{"compound": "MoSi2", "space_group": "P6222, no. 180", "system": "C40 structure, in tension along [10-10], other stresses relaxed", "method": "r2SCAN", "remark": "treated as a metal, though r2SCAN gives it a small gap", "transverse strain along [-12-10] at 13.9% tensile strain [%]": -1.6, "transverse strain along [-12-10] at 15% tensile strain [%]": -1.7, "transverse strain along [-12-10] at 16.2% tensile strain [%]": -1.8, "transverse strain along [-12-10] at 17.5% tensile strain [%]": -1.8}
{"compound": "tetragonal BaTiO3", "system": "Bi_Ti center", "method": "DD-RSH-CAM", "remark": "the perfect host is probably unstable at 0 K; spin-orbit coupling matters here, and is left out; this method missed its lab check", "transition level (1-/1+) above Ev [eV]": 2.33, "transition level (1-/1+) below Ec [eV]": 1.98}
{"compound": "adsorbate-free α-Al2O3(1-102)", "system": "etch step (*F)2(*O)(*OH)2AlF → the surface without it + AlF3(g) (AlF3 leaving; once the site has reacted with 3 HF), 1.22 nm² cell", "method": "r2SCAN+rVV10", "remark": "not checked against measurements; it's only for a move to another site; the saddle may be that of another motion", "reaction barrier height [eV]": 1.95, "energy barrier for the reverse reaction, starting from an intermediate [eV]": 2.23}
{"compound": "cubic BAs", "system": "Ni_B center, in its lowest form at each charge", "method": "DD-r2SCAN", "remark": "not checked against measurements", "charge-state -2 relaxation volume, Fermi level pinned to the valence band edge [Å3]": 10.3, "Ω_rel for q = -2 with EF at the conduction-band minimum [Å3]": 12.3, "biaxial strain coefficient of the formation energy ((001) plane, tensile strain positive) in charge state -2, Fermi energy at the valence-band maximum [meV/%]": -143, "strain derivative of the defect formation energy for uniaxial stress along [110] (tensile strain positive), charge state -2, EF at the VBM, minimum over defect orientations [meV/%]": -94, "strain coefficient of the formation energy (tension positive) for uniaxial loading along [110] with free lateral relaxation, most positive over orientations, charge -2, Fermi level at EV [meV/%]": -46}
{"compound": "one He atom on free-standing monolayer 1H-WSe2 with one Se vacancy in the upper face", "system": "at the transition state for passing through", "method": "HSE06-D3(BJ) on r2SCAN+rVV10 geometries", "calculated band gap at Γ for a periodic sheet of 80 atoms [eV]": 1.15}
{"compound": "alpha-As2Se3", "system": "Ar_i center, with the pure elements as reservoirs", "method": "HSE06", "remark": "a lower state may be missing; not checked against measurements", "formation energy ΔEf with the Fermi level at the center of the bandgap [eV]": 2.08, "favoured charge state with the Fermi energy at the middle of the band gap [e]": 0.00, "defect formation energy at the valence band maximum (q = 0) [eV]": 2.08, "defect formation energy at the valence band maximum (q = -2) [eV]": 5.50}
{"compound": "amorphous Zr2Al2O7", "system": "one Ne atom, at one cell's lowest site, centred 2.04 Å from the nearest atom of the undisturbed glass, closest contact Ne to O 2.46 Å, at rest", "method": "r2SCAN+rVV10", "remark": "a learned potential made the glass; bonds of the glass change", "neon partial charge from Bader analysis [e]": -0.06, "maximum displacement magnitude among the glass matrix atoms [Å]": 1.04, "ΔE_strain of the amorphous host [eV]": 0.46, "residual strain energy E_strain after removing the gas [eV]": 0.29}
{"compound": "6L WS2 (AbA/BcB/CaC/AbA/CaC/AbA)", "system": "sites lettered from the bottom, anions in capitals", "method": "r2SCAN+rVV10", "remark": "not checked against measurements", "average electrostatic potential at the atoms of layer 2 relative to those of layer 1 (layers numbered from the bottom) [mV]": -46.4, "electron transfer into layer 2 from the underlying layer 1 [×10¹² cm⁻²]": 1.64, "average electrostatic potential at the atoms of layer 3 relative to those of layer 2 (layers numbered from the bottom) [mV]": -54.8, "electron transfer into layer 3 from the underlying layer 2 [×10¹² cm⁻²]": 1.69, "average electrostatic potential at the atoms of layer 4 relative to those of layer 3 (layers numbered from the bottom) [mV]": -54.8, "electron transfer into layer 4 from the underlying layer 3 [×10¹² cm⁻²]": 1.72}
{"compound": "RuO2", "space_group": "P42/mnm, no. 136", "system": "B_i center, under 1 bar each of B2H6 and H2, if no compound forms", "method": "RPBE on rescaled r2SCAN geometries", "remark": "not checked against measurements; run without spin, though r2SCAN would give the crystal moments; beyond the dilute limit, so only a formal value", "log10 of the boron solubility (atoms per host atom) at 100 °C": 27.6, "log10 of the boron solubility (atoms per host atom) at 400 °C": 17.4, "log10 of the boron solubility (atoms per host atom) at 800 °C": 12.7}
{"compound": "wet-etch step in which HCl in water breaks the Al-O bond of the Al2O3 cluster model Al(OH)F(H2O)-OAl(OH)2(H2O)", "system": "3 further explicit waters, etchant at 1 mol/L, its parts already together, a path on which the metal first binds the new group", "method": "ωB97M-V/C-PCM//B3LYP-D4", "remark": "this method missed its lab check; the metal has fewer neighbors than in many solids, so may react far more easily than its film; the metal may hold too few waters; ωB97M-V's barriers on metals are below measured ones; forms with a further bridge, which can be much lower, were left out", "effective activation Gibbs energy at 25 °C (maximum rise above the lowest preceding minimum, reactants included) [kJ/mol]": 63.1, "common logarithm of the transition-state theory (TST) rate per bond per second with 1 molar pre-associated etchant at 25 °C": 1.7}
{"compound": "gaseous SbCl2(NiPr2)", "system": "name: dichloro(diisopropylamido)antimony", "method": "ωB97M-V without VV10//ωB97X-D3(BJ)", "total dipole moment [D]": 3.79}
{"compound": "reaction Rh(acac)3(g) + 69/2 O3(g) → Rh(s) + 15 CO2(g) + 69/2 O2(g) + 21/2 H2O(g)", "system": "acac: acetylacetonate", "method": "ωB97M-V with measured sublimation enthalpies", "remark": "this method missed its lab check", "ΔrH(298 K) [eV]": -139.97}
{"compound": "zinc-blende GaAs", "space_group": "F-43m", "system": "Ga on As's site next to Ga on As's site, charge -1, spin 1/2, about C1 symmetry, nucleus: As with 4 Ga at 2.45 to 2.49 Å, 4.14 Å from the atom with the most spin", "method": "DD-PBE0 on HSE06 geometries", "remark": "sensitive to the k-mesh; the sign means little, as η is near 1", "CQ(⁷⁵As) [MHz]": -17.6}
{"compound": "B_W substitutional defect in amorphous W64B20N16", "system": "mean over sites", "method": "PBEsol on r2SCAN geometries", "remark": "not checked against measurements; a learned potential made the glass; sites were chosen for an easy hop of the host's atom", "hopping barrier to a neighbouring vacant W site [eV]": 0.78}
{"compound": "Ta(110) with 7.3 F per nm² on its terrace", "system": "etch step *TaF3 + *F → TaF4(g) (the Ta is an adatom, and takes F from the terrace), 1.23 nm² cell", "method": "r2SCAN+rVV10", "remark": "not checked against measurements; the open-shell product is less sure", "reaction energy including product desorption [eV]": 2.67, "reaction energy of the product desorption step [eV]": 2.81, "product desorption energy, starting from its lowest-energy adsorption mode found [eV]": 3.66}
{"compound": "GaAl3P4", "space_group": "P-43m", "system": "Na on Al's site, an ordered alloy", "method": "HSE06", "double acceptor level (2-/1-) above Ev [eV]": 1.08, "double acceptor level (2-/1-) below Ec [eV]": 1.22}